Computed values

Crystal	Symmetry	Functional	Largest atomic moment [μB]	Magnetisation [T]	Size of the spin polarisation at Fermi level [%]	Lead of parallel spins over the best other order [meV per magnetic atom]
tetragonal LuCo4B4	P4_2/nmc	r2SCAN meta-GGA	0.61	0.00	0.00	-5